Formula, Symmetry, Case, Theory, Remark, Result
otherwise H-covered Si(111), -, "band of the rock of PH2 bonded to Si (one mode per cell) at the reacting site after the step PH3(g) → PH2* + H* (at two neighbouring top atoms (bare Si and bare Si)), 1.2 nm² cell", rev-vdW-DF2, the product may have lower forms, harmonic wavenumber 670 cm^-1
α-cristobalite SiO2(101) with 4.9 single silanols per nm², -, "band of the bend of OH bonded to Hf and Si (mixed with the bend of OH bonded to Si; motion of the slab's own bonds; the higher in wavenumber of 2 such; 2 modes per cell) at the reacting site before the step Hf-O-H* + HfCl4 → Hf-O-HfCl3* + HCl (earlier: HfCl4 binds at O-H and loses Cl as HCl, then H2O replaces the grafted group's Cl with OH, releasing HCl (three times)), 1.6 nm² cell", r2SCAN+rVV10, such values missed their lab check in r2SCAN+rVV10, intensity-weighted ⟨ν̃_harm⟩ 1005 cm^-1
β-Si3N4(0001) surface terminated with 6.0 NH2 and 6.0 NH per nm², -, "band of the skeletal bend at N bonded to two C and Hf (mixed with the skeletal bend at Hf bonded to five N; 3 modes per cell) at the reacting site after the step N-H* + Hf(NEtMe)4 → N-Hf(NEtMe)3* + HNEtMe, 1.5 nm² cell", GGA-PBEsol, such values missed their lab check in r2SCAN+rVV10; the product may have lower forms, intensity-weighted ⟨ν̃_harm⟩ 413 cm^-1
4H-CSi, "P6_3mc, #186", "carbon–germanium complex (C_Si–Ge_Si), 4H polytype, charge 0, Cs symmetry, local vibrational mode: the 3rd highest of 4, in a phonon gap", HSE06 at r2SCAN's lattice, "its lab check passed, but had no case like this", harmonic wavenumber 720 cm^-1